DFT results

With PET-MAD-S 1.6+D3(BJ) (machine-learned potential), we obtain for SrHfO3 in Cmcm (-2% isotropic strain within the (001) plane) a strain energy of 9.822 meV/atom and a mean in-plane stress σ_∥ (positive = tensile) of -5.825 GPa.

With r²SCAN, we obtain for SiO2 in Ibam (-3.6% (010) biaxial strain, out-of-plane dimension fixed) a strain energy of 11.82 meV/atom and a mean in-plane stress σ_∥ (positive = tensile) of -4.413 GPa.